tetragonal Cr3Rh4 in I4/mmm, ε_biax = -1.5% in the (001) plane
functional: r²SCAN
average volume per atom: 13 Å^3/atom

monoclinic Ba6Se4S in C2/m, ε_biax = -2% in the (100) plane
functional: PET-OMat-S (machine-learned potential)
average volume per atom: 39 Å^3/atom

monoclinic Hf2SnO in Cc
functional: GGA-PBEsol
remark: doubtful: it relaxed to a cell whose proportions differ from the given one's by over 8%
average volume per atom: 18 Å^3/atom

tetragonal Ta2Cr in I4/mmm, +0.5% uniaxial deformation along [110]
functional: HSEsol+SOC
average volume per atom: 15 Å^3/atom